First-principles data

| crystal | symmetry | method | mean distance from Cu to its 2 nearest neighbours [Å] | mean distance from Li to its 2 nearest neighbours [Å] |
|---|---|---|---|---|
| Na10LiCuAs4 | P2/m, No. 10 | DFT-PBEsol | 2.299 | 2.383 |